Calculated properties

At the DD-RSH-CAM level, interstitial Ru in BiSbTe3 (P2/m) (an ordered alloy) shows a shortest Ru–Te bond length, q = +2 of 2.71 angstrom, a shortest Ru–Te bond length, q = +1 of 2.72 angstrom and a shortest Ru–Sb bond length, q = 0 of 2.62 angstrom.